First-principles data

Crystal  System  Theory  Remark  Formation energy spread (1σ) over sites at charge -1 [eV]
Cl interstitial defect in amorphous InGaZnO$_4$, cooling rate = 270 K/ps  E$_F$ at the CBM, referenced to ½Cl$_2$  HISS  a learned potential made the glass; not checked against measurements  0.37